We ran mBJ on SrSn4Se5 in C2/m and found that its calculated widest gap near the Fermi level is 0.620 eV and its calculated gap between filled and empty levels is 0.620 eV. When a neutral N vacancy in K2NiPbN6O12 in Fm-3 (44-atom cell) is calculated with DFT-r2SCAN, the mean outward shift of the defect site's first shell of neighbours is -0.579 Å and the largest shift of a host atom is 1.114 Å.